DFT results

r2SCAN + T-matrix and Boltzmann transport predicts that molybdenum incorporated on the carbon sublattice in 3C-SiC (Mo relaxes away from the ideal site, net defect charge +2, phonon scattering by carriers not included) (remark: this method missed its lab check on dopants that give free carriers; the defect's scattering is probably a little low; may not be converged in the phonon mesh; rough, as it's largely extrapolated to long waves) has a lattice thermal conductivity (LTC) with 1 × 10^21 defects/cm^3 at T = 300 K of 55.0 W/mK. PBEsol (partly with r2SCAN force constants) + T-matrix and Boltzmann transport predicts that yttrium incorporated on the germanium sublattice in rutile GeO2 (space group P42/mnm) (-1 charge state, 1 × 10²⁰ defects per cm³, excluding scattering by free carriers, isotropic average) (remark: the same calculation in r2SCAN missed its lab check on dopants that give free carriers; rough, as an atom is too loosely held to be harmonic) has a lattice thermal conductivity at 300 K with defect scattering from the mass difference only of 44.4 W/mK. HSE06 (partly with r2SCAN force constants) + T-matrix and Boltzmann transport gives silicon incorporated on the phosphorus sublattice in cubic InP (space group F-43m) (N_defect = 1e20 cm^-3, charge state -1, free-carrier scattering omitted) (remark: the same calculation in r2SCAN missed its lab check on dopants that give free carriers; the defect's scattering is probably a little low; the change in the bonds probably reaches beyond the atoms calculated) a phonon thermal conductivity at 300 K with mean free paths limited to 20 nm by boundary scattering of 4.72 W/mK, a phonon thermal conductivity at 300 K with mean free paths limited to 100 nm by boundary scattering of 12.6 W/mK and a phonon thermal conductivity at 300 K with mean free paths limited to 1000 nm by boundary scattering of 31.8 W/mK. PBEsol (partly with r2SCAN force constants) + T-matrix and Boltzmann transport predicts that a vacancy on O's site in ZnInGaO4 (space group R3m) (ordered model, (1 Zn + 3 In)-coordinated O site, neutral, 1e20 defects/cm³, averaged over directions) (remark: the same calculation in r2SCAN missed its lab check; the real, disordered material conducts heat much less well; a lower structure may have been missed; this charge state may not be the stable one) has a phonon thermal conductivity at 300 K with mean free paths limited to 20 nm by boundary scattering of 4.70 W/mK, a phonon thermal conductivity at 300 K with mean free paths limited to 100 nm by boundary scattering of 7.20 W/mK and a phonon thermal conductivity at 300 K with mean free paths limited to 1000 nm by boundary scattering of 10.6 W/mK.